SrCuZn3 [Cmcm, no. 63], (100) facet, 9.0 Å thin film by r²SCAN -> density of states within about 0.2 eV of the Fermi level 0.529 states/eV per atom
PdNiSi2 [P21/m, no. 11] by optB86b-vdW (remark: doubtful: it includes the strain energy of another functional's geometry) -> formation energy -0.49 eV/atom
Co2ZnSi [Fm-3m, no. 225], (110) facet, 3.9 Å thin film by GGA-PBEsol (remark: doubtful: the average over energy may be far from the value at the Fermi level itself, and can even change the other way) -> density of states within about 0.2 eV of the Fermi level 1.497 states/eV per atom
HfO2 [P42/nmc], Bi substituting for Hf, 1 in 16 by HSE (remark: doubtful: two programs disagree under PBEsol) -> substitution energy 9.13 eV